Simulation summary

An O atom (bonded to 3 Ga; 2.66 Å from the defect) at interstitial H (charge -1; as a hydroxyl; nearest metals Ga at 2.5 Å, Zn at 2.6 Å, Ga at 2.6 Å, In at 2.8 Å and Ga at 3.0 Å) in amorphous InGaZnO4 (cooled at 270 K/ps) was studied in LAK on r2SCAN geometries (remark: such values missed their lab check; a learned potential made the glass; metals trap two of the electrons, and in HSE06 such forms are almost never as stable as charge +1; includes a lasting rearrangement of the glass), where its NQCC C_Q for ¹⁷O equals 4.95 MHz.